| Formula | Space group | Case | measured | Functional | Remark | Result |
|---|---|---|---|---|---|---|
| TlAg2AsS4 | #23 | - | - | r²SCAN+SOC | - | spin-orbit-induced spin splitting in the valence band 0.00 meV; conduction band spin-splitting energy 45 meV |
| KUO3 | Pm-3m | - | - | r²SCAN+U shifted to the HSE06 gap | - | long-wavelength refractive index 2.00; electronic dielectric constant 4.00; refractive index at 589 nm 2.05; Abbe value 28; optical absorption edge at 1 μm⁻¹ (direct transitions only) 5.01 eV; calculated optical absorption onset relative to E_g 1.25 eV |
| Zn2In2F7 | C2/m | - | - | DFT-r2SCAN | - | 450 nm reflectance 13 %; 550 nm reflectance 8 %; 633 nm reflectance 8 %; 650 nm reflectance 9 % |
| RbRuOsO6 | #74 | - | - | DFT-r2SCAN | - | O 2p electron count per atom (filled states) 4.8; occupied O 2p band center relative to the Fermi level -4.14 eV |
| ScHf2Co9 | #166 | - | - | DFT-r2SCAN | - | volume scaling exponent of the magnetic moment 1.19; inverse volume compressibility 167 GPa |
| Sc3NbCo8 | R3m | - | - | DFT-r2SCAN | - | theoretical density 7.22 g cm⁻³ |
| Sr2GdCu2RuO8 | #123 | - | ordered moment 7 μB (for Gd, along c) | r²SCAN+U | - | maximum spin moment within an atomic sphere 6.89 μB |
| Gd2YMg3RhIr2 | #38 | Mössbauer signal from 193Ir nuclei | - | DFT-r2SCAN | - | Ir Mössbauer isomer shift with respect to iridium metal 2.29 mm/s |
| Sc4AgAuGa2 | #166 | - | - | DFT-r2SCAN | - | mean Bader atomic volume of scandium 11.8 Å3; mean Bader atomic volume of silver 25.8 Å3; mean Bader atomic volume of gold 29.7 Å3; mean Bader atomic volume of gallium 26.0 Å3 |
| monoclinic CaGe2O5 | - | - | - | DFT-r2SCAN | elastically unstable | elastic stiffness constant C44 17.0 GPa; elastic stiffness constant C55 92.0 GPa; elastic stiffness constant C66 55.7 GPa; elastic stiffness constant C15 45.7 GPa; elastic stiffness constant C25 10.2 GPa; elastic stiffness constant C35 -3.6 GPa |
| Zr4In2CN | P-3m1 | - | - | DFT-r2SCAN | - | lightness (L*) 78; a* value -3; CIE 1976 b* coordinate 3; colour coordinate C* (CIELAB) 4 |
| Sc5Te | P4/mmm | - | - | DFT-r2SCAN | - | volume scaling exponent of the magnetic moment 3.37; inverse volume compressibility 63.3 GPa |
| Sn5Sb4Te | #71 | - | - | r²SCAN+rVV10 | - | Sn 5s electron count per atom (filled states) 1.6; occupied Sn 5s band center relative to the Fermi level -6.84 eV; Sn 5p electron count per atom (filled states) 2.3; Sb 5s electron count per atom (filled states) 1.7; occupied Sb 5s band center relative to the Fermi level -9.21 eV; Sb 5p electron count per atom (filled states) 3.3 |
| MnV4S8 | P63/mmc | - | - | DFT-r2SCAN | - | ∂E_g/∂p -37.6 meV/GPa; calculated band gap volume deformation potential 2.04 eV; calculated change in the smallest direct energy gap per unit volumetric strain 2.00 eV; volume scaling exponent of the magnetic moment 1.36; inverse volume compressibility 54.2 GPa |
| FrNp2F8 | #12 | - | - | r²SCAN+U | - | heat of formation -3.88 eV/atom |
| Mg2In9Sn | #123 | - | - | DFT-r2SCAN | - | unscreened plasma frequency 7.22 eV; rms Fermi velocity ⟨v_F²⟩^(1/2) 11.6 ×10⁵ m/s; ρλ 11.5 ×10⁻¹⁶ Ω m²; minimum plasma energy ħω_p 6.80 eV; largest intraband plasma frequency 7.41 eV; resistivity–mean free path product along the best axis 11.0 ×10⁻¹⁶ Ω m² |
| BaPdGe2 | #166 | - | - | DFT-r2SCAN | - | unscreened plasma frequency 3.91 eV; rms Fermi velocity ⟨v_F²⟩^(1/2) 6.43 ×10⁵ m/s; ρλ 22.0 ×10⁻¹⁶ Ω m²; minimum plasma energy ħω_p 2.75 eV; largest intraband plasma frequency 4.37 eV; resistivity–mean free path product along the best axis 17.8 ×10⁻¹⁶ Ω m² |
| Sr2Pt2Ge | #15 | - | - | DFT-HSE06 | - | calculated bandgap 0.00 eV |
| Mg4Ga3 | #147 | - | - | DFT-r2SCAN | - | theoretical density 3.73 g cm⁻³ |
| MnCo5 | #189 | - | - | DFT-r2SCAN | - | mean Bader atomic volume of manganese 10.4 Å3; mean Bader atomic volume of cobalt 11.4 Å3 |
| GdAu2 | #139 | - | - | DFT-r2SCAN | - | V_zz at the Gd nucleus -2.14 ×10²¹ V/m²; asymmetry parameter of the electric field gradient at Gd 0.18; unsigned quadrupole coupling constant (QCC) of Gd 65.6 MHz; highest-frequency Gd NQR line 33.0 MHz |
| FeCuAl2 | #123 | - | - | DFT-r2SCAN | - | mean Bader atomic volume of iron 18.4 Å3; mean Bader atomic volume of copper 17.2 Å3; mean Bader atomic volume of aluminum 7.3 Å3 |
| BaRhIrO6 | #149 | - | - | DFT-HSE06 | - | calculated min. direct gap 0.63 eV; calculated E_g (with SOC) 0.00 eV |
| Y3Pd2In2 | #65 | - | - | DFT-r2SCAN | - | Y 4d electron count per atom (filled states) 2.0; occupied Y 4d band center relative to the Fermi level -2.21 eV; Pd 4d electron count per atom (filled states) 9.3; occupied Pd 4d band center relative to the Fermi level -3.42 eV; In 5s electron count per atom (filled states) 1.2; occupied In 5s band center relative to the Fermi level -5.73 eV |